Computed values

Task: estimate the PBEsol result for a single Au adatom on graphene (remark: the same calculation in r2SCAN+rVV10 missed its lab check on metal adatoms).
Answer: adsorption energy from the free atom (negative if bound) -0.408 eV

Q: What does CCSD(T)//ωB97X-D3(BJ) give for the gas-phase dissociative electron attachment e⁻ + MoO2(NMe2) → MoO2⁻ + NMe2 (remark: not checked against measurements; some of this molecule's thresholds have a large triples correction)?
A: The thermochemical threshold energy at 0 K is 1.96 eV.